First-principles data

zincite (zinc(II) oxide), Na_Zn-Ag_Zn pair, charge 0, spin 1, about Cs symmetry, nucleus: Zn with 4 O at 1.95 to 2.01 Å, 3.25 Å from the atom with the most spin, mean of 2 alike; r2SCAN on HSE06 geometries; quadrupole coupling constant of ⁶⁷Zn: 9.95 MHz; spin-up minus spin-down electron count in the atom's Voronoi cell: 0.009 electrons
wurtzite AlN (P63mc), Be on Al's site next to Zn on Al's site, charge +1, spin 3/2, about Cs symmetry, nucleus: Zn with 4 N at 1.91 to 2.17 Å, part of the defect, 5.13 Å from the atom with the most spin; r2SCAN on HSE06 geometries (remark: a lower, rearranged state exists; a state with opposed spins is lower; the ground state is unsure); quadrupole coupling constant of ⁶⁷Zn: -41.1 MHz; spin-up minus spin-down electron count in the atom's Voronoi cell: 0.116 electrons